First-principles data

crystal & symmetry & method & formation energy [eV per atom] \\
\hline
Mo3SSe4Te & Cm & PBE+D3(BJ) & -0.65 \\